PBEsol on HSE06 geometries predicts that phosphorus replacing nitrogen neighboring magnesium replacing gallium in wurtzite gallium nitride (space group P6₃mc) (charge 0, spin 1/2, about C3v symmetry, nucleus: Ga with 4 N at 1.94 to 1.95 Å, 4.6 Å from the atom with the most spin, mean of 6 alike) has an e²qQ/h for ⁶⁹Ga of 2.47 MHz and a net unpaired spin inside the atomic Voronoi polyhedron of 0.001 electrons.
DD-PBE0 on HSE06 geometries gives nickel replacing aluminum in alpha-aluminum oxide (charge 0, spin 1/2, about C1 symmetry, nucleus: Al with 6 O at 1.84 to 1.98 Å, 3.49 Å from the atom with the most spin) (remark: the isotropic part lacks core polarization) an a_iso(²⁷Al) of 2.96 MHz and a ²⁷Al dipolar hyperfine coupling b (A∥ = a_iso + 2b) of 0.75 MHz.
PBEsol on HSE06 geometries predicts that F on O's site next to Mg on Hf's site in HfZrO4 (space group Pc) (polar orthorhombic phase, Hf and Zr in alternate (001) planes, charge 0, spin 1/2, on the O site with 1 Hf and 2 Zr at a mean 2.11 Å, about C1 symmetry, nucleus: F with 2 Zr at 2.11 to 2.25 Å and 1 Mg at 2.28 Å, part of the defect, 3.03 Å from the atom with the most spin) (remark: this charge is never the stable one) has a net unpaired spin inside the atomic Voronoi polyhedron of 0.001 electrons.
optB86b-vdW on r2SCAN geometries gives Si migration by the vacancy mechanism in NbSi2 (space group P6222) (self-diffusion, rich limits set by the pure elements or spontaneous vacancies, ignoring other compounds) (remark: the same calculation in r2SCAN missed its lab check; diffusion in real samples may be far faster) a Nb-rich activation energy for diffusion via equilibrium vacancies of 2.29 eV and a Si-rich activation energy for diffusion via equilibrium vacancies of 3.08 eV.
DFT-PBEsol predicts that the band of the bend of OH bonded to Si (mixed with the motion of the slab's own bonds; Si-O stretch of OH bonded to Si; the 2nd highest in wavenumber of 3 such; one mode per cell) at the reacting site before the step O-H* + SiMe3(NMe2) → O-SiMe2(NMe2)* + CH4 on amorphous SiO₂ with 4.1 OH/nm² (lateral cell size 1.5 nm²) (remark: not checked against measurements; one small patch, and a learned potential made the glass; less sure, as it couples to atoms that were held; rough, from few k-points) has an absolute IR intensity A per cell (E ∥ surface, both directions summed) of 190 km/mol.
DFT-r2SCAN predicts that diffusion of the interstitial H along the coincidence interface of Al3Sc(111) with N-terminated TiN(111) (lattices matched 1:4 by surface cells, in-plane rotation 0°, TiN lattice strained to fit by -3.4% and -3.4%) (remark: this method missed its lab check; an idealized interface) has a migration barrier along [101̄] of 0.76 eV, a migration barrier along [1̄21̄] of 0.76 eV, a migration barrier along the easiest direction, referenced to bulk of 0.60 eV and a migration barrier in the easiest direction minus the bulk's, plus the segregation energy of -0.30 eV.
a mean-field microkinetic model on r2SCAN+rVV10//rev-vdW-DF2 (worse than guessing on published processes) predicts that thermal HfSi ALD (HfBr₄ → SiH₂Cl₂) on the Si-terminated (210) face of HfSi (axis convention b < c < a) (doses: 10 Pa for 2 s then 100 Pa for 10 s, with 5 s purges) (remark: this model missed its lab check; some by-products' volatility is assumed; no growth of HfSi; that may be false, as this functional puts deposition too far uphill) has a net Hf deposition per ALD cycle at 100 °C of 0.00 atoms/nm², a net Si deposition per ALD cycle at 100 °C of 0.00 atoms/nm², a net Hf deposition per ALD cycle at 200 °C of 0.00 atoms/nm², a net Si deposition per ALD cycle at 200 °C of 0.00 atoms/nm², a net Hf deposition per ALD cycle at 300 °C of 0.00 atoms/nm² and a net Si deposition per ALD cycle at 300 °C of 0.00 atoms/nm².
HISS predicts that hydrogen at an interstitial site near the junction of orthorhombic-phase Hf₀.₅Zr₀.₅O₂(100) and amorphous Al₂O₃ (amorphous Al₂O₃ layer, 0.1 Å away from interface 1, bonded to 1 oxygen when the charge is +1 and to 2 aluminum when it is -1) (remark: one site in one model; its depth differs with its charge; the same calculation in HSE06 missed its lab check) has a (+1/-1) charge transition level above the VBM of orthorhombic Hf₀.₅Zr₀.₅O₂ of 4.74 eV.
r2SCAN ΔSCF on HSE06 geometries predicts that a Zn atom (bonded to 4 O at 1.90 to 2.12 Å; 4.5 Å from the defect's centre; 3.6 Å into the amorphous In3GaZn2O8 from the interface) at an O vacancy (charge 0; 1.1 Å into the amorphous In3GaZn2O8 from the interface) in a stack of amorphous Al₂O₃ film on amorphous In₃GaZn₂O₈ (remark: atoms' shifts narrowly missed their lab check; one small model of the interface; includes a wider rearrangement of the stack; atoms move off their sites) has a Zn 2p core-level shift with respect to the mean binding energy in the interior of a-In₃GaZn₂O₈ without the defect of 0.14 eV.
r2SCAN+rVV10 gives a C atom (bonded to 3 H and Al) of intact adsorbed AlMe3 on F/AlN(0001) at θ = 0.75 F per surface Al (1.00 nm⁻² coverage) (remark: the slab has an unscreened polarization field; a bond of the surface opens) a bonded C–H distance of 1.09 Å, a bonded C–Al distance of 1.92 Å and a height h above the top non-H atom of the adsorbate-free slab of 2.7 Å.
a mean-field microkinetic model on rev-vdW-DF2 (worse than guessing on published processes) predicts that thermal ALD of Ni on Ni(111) with an Ni(iPr-dad)2 half-cycle followed by a H₂ half-cycle (doses: 10 Pa for 2 s then 100 Pa for 10 s, with 5 s purges, iPr-dad: 1,4-diisopropyl-1,4-diazabutadiene) (remark: this model missed its lab check; the model has no sink for the precursor's carbon, so any that stays limits growth; no sign that the precursor is stable; the precursor may go on decomposing, so the real window may end far lower; the film may be impure) has an upper temperature limit of the ALD window (scanned from 50 to 400 °C) of 400 °C.
DFT-r2SCAN gives a Zn atom (bonded to 4 O; 3.83 Å from the defect) at interstitial H (charge -1; as H on metal; nearest metals Zn at 1.7 Å, Zn at 1.8 Å, Zn at 2.8 Å, Zn at 3.3 Å and Zn at 3.4 Å) in amorphous Ga-Zn oxide (Ga:Zn = 1:5) (remark: not checked against measurements; a learned potential made the glass; usually not the lowest form at this charge; without the cell's charged background, about 0.2 eV higher per unit of positive charge; with the core hole its sign may differ) an initial-state ΔBE(Zn 1s) vs. the Zn mean in the defect-free film of -0.33 eV and an initial-state ΔBE(Zn 1s) vs. the same atom without the defect of 0.00 eV.
B3LYP-D4/C-PCM gives the second activated complex formed as F⁻ breaks the Si–Ge bond of Si(OH)₃-Ge(GeH₃)₃ (a cluster mimicking SiGe) in aqueous solution (3 further explicit waters, etchant at 1 mol/L, associative path; at this point: Si-Ge breaks) an interatomic distance r(Si-Ge) for the bond to the departing group of 2.855 Å and a magnitude of the unstable-mode frequency of 66 cm⁻¹.
HISS predicts that an interstitial N2 molecule in amorphous In-Ga-Zn oxide (In:Ga:Zn = 1:2:1) (mean over sites beside voids) (remark: a learned potential made the glass; not checked against measurements; a lower hop is often missed; one hop doesn't show how mobile it is) has an E_mig of the lowest-barrier single jump of N₂ at q = 0 of 2.21 eV.
rev-vdW-DF2 predicts that an ordered monolayer of the silanetriol C11H27NO3Si (O-H* + R-Si(OH)3 → O-Si(OH)2R* + H2O, R = 11-aminoundecyl) on β-phase Si₃N₄(0001) (areal densities: OH 6.0 nm⁻², NH 6.0 nm⁻²) (molecules packed at 2 per nm², 1 to a cell) (remark: the silanes aren't cross-linked) has a number of gauche defects in the chains of 0 per cell, an avg. no. of bonds to substrate of 1 per molecule and a bond distance between the adsorbate Si and the surface O of 1.67 Å.
harmonic transition-state theory on rev-vdW-DF2 predicts that CH₂F₂* dissociation to CHF₂* + H* at the (100) surface of rhodium (remark: this method missed its lab check on barriers) has a log10 k_fwd (s⁻¹) at 200 °C of 7.6, a log10 k_fwd (s⁻¹) at 300 °C of 8.4, a log10 k_fwd (s⁻¹) at 400 °C of 8.9, a log10 of the backward rate constant in site⁻¹ s⁻¹ at 300 °C and unit coverages of 5.3 and a reactive sticking coefficient at 300 °C (log10) of -4.7.